monoclinic As₂Se₃ (space group C2/m), aluminum substitutional on arsenic, at the 4i position with 6 Se nearest neighbours at 2.68 Å on average by r2SCAN+rVV10 → d_NN(Al–Se) at q = 0 2.49 Å, Al displacement from the ideal lattice site, charge state 0 0.06 Å